Crystal	Symmetry	Case	Method	Volume [Å^3/atom]
AlGaMgSe4	I-4, tetragonal	external pressure of 4 GPa	LDA	22.3